MgSc6HfN8 [C2/m], neutral N vacancy defect (VN) (next to 2 Hf and 4 Sc), 48-atom supercell, referenced to the pure elements by optB88-vdW (remark: doubtful: it includes the strain energy of another functional's geometry) -> energy of formation 4.2 eV
ZrTaIr2 [P4/mmm], neutral Ir vacancy defect (VIr), 32-atom supercell, referenced to the pure elements by r2SCAN+SOC (remark: doubtful: it includes the strain energy of another functional's geometry) -> energy of formation 2.5 eV
YInI6, neutral I vacancy defect (VI) in a sheet, 32-atom supercell, referenced to the pure elements by HSE06 -> energy of formation 1.8 eV
aluminum monoxycarbide [P-4m2], neutral O vacancy defect (VO), 32-atom supercell, referenced to the pure elements by r2SCAN+D3(BJ)-ATM -> energy of formation 6.7 eV
BiGaO3 [P21/c], neutral Ga vacancy, 40-atom cell, from the pure elements by r2SCAN -> energy of formation 7.6 eV
In5AlAs2Sb4 [Pm], neutral Sb on the In site (SbIn) (site 3 of 5), 24-atom supercell, referenced to the pure elements by PET-OMat-S (machine-learned potential) -> energy of formation 1.2 eV
Zr3PdZn8 [Cm], neutral Zn vacancy (site 1 of 4), 36-atom cell, from the pure elements by r2SCAN+SOC (remark: doubtful: it includes the strain energy of another functional's geometry) -> energy of formation 1.0 eV
Ba3Au [Cmcm], neutral H interstitial defect (H_{i}), 24-atom host supercell, Au-rich regime by HSE06 (remark: doubtful: it includes the strain energy of another functional's geometry) -> energy of formation -0.7 eV